Computed values

compound  symmetry  theory  average volume per atom [Å^3/atom]
LiBS2  I-42d  DFT (PBE)  14.9
KAsF$_{4}$  C2  r²SCAN+rVV10  16.1